Calculated properties

Ta<sub>7</sub>TiC<sub>8</sub> (space group Pmmm), under biaxial strain of -0.8% in the (001) plane; PBE; mean density of states in a window of roughly ±0.4 eV centred on E<sub>F</sub> 0.307 states/eV per atom; strain energy E<sub>s</sub> 3.287 meV atom⁻¹; average in-plane stress (σ<sub>xx</sub> + σ<sub>yy</sub>)/2 (tensile > 0) -5.684 GPa